DFT results

Compound; Space group; System; Method; Average volume per atom [Å^3/atom]
orthorhombic AlBiO₃; Pcca, No. 54; -; MS1; 13.5
orthorhombic NiMnSrGe₂; F222, No. 22; I4̄m2 ordering; PET-OMat-S (machine-learned potential); 18.6